First-principles data

- PrBi2O4Br (space group P4/mmm, No. 123): r2SCAN density of states within about 0.2 eV of the Fermi energy 0.337 states/eV per atom, spin polarisation near the Fermi level 92.67 %, largest on-site spin moment 1.746 Bohr magnetons
- O3-NaTiO2 (space group R-3m): PBEsol density of states within about 0.4 eV of the Fermi energy 0.463 states/eV per atom
- Co2PdGe (space group Fm-3m, No. 225), cell parameters taken from Co2NiGe: r2SCAN theoretical energy band gap 0.00 eV
- TaNb2VN4 (space group R3m, No. 160): PBEsol density of states within about 0.2 eV of the Fermi energy 0.602 states/eV per atom